{"compound": "SrSnBr4", "space_group": "P2/m", "method": "r2SCAN+rVV10", "density of states effective mass of holes [m_e]": 2.4, "effective DOS N_v (T = 300 K) [per cm³]": 9.5e+19, "energy separation between the two highest valence bands [eV]": 1.34}
{"compound": "ZnPSeS2", "space_group": "C2/m", "method": "r2SCAN+rVV10", "density of states effective mass of holes [m_e]": 1.7, "effective DOS N_v (T = 300 K) [per cm³]": 5.8e+19, "energy separation between the two highest valence bands [eV]": 0.28}